First-principles data

| Formula | Space group | Method | Result |
|---|---|---|---|
| YCuMo2O8 (yttrium copper molybdenum oxide) | P1 | r2SCAN meta-GGA | mean net atomic charge of Y from Bader analysis 2.35 e; mean net atomic charge of Cu from Bader analysis 0.91 e; mean net atomic charge of Mo from Bader analysis 2.80 e; mean net atomic charge of O from Bader analysis -1.11 e |
| La3Rh9GeB2 | P-3m1 | r2SCAN meta-GGA | elastic shear modulus 33.1 GPa; E 92.9 GPa; negative ratio of transverse to axial strain 0.40; mass density 9.56 g/cm3; bulk modulus under hydrostatic loading 160 GPa; universal anisotropy index A^U 7.6 |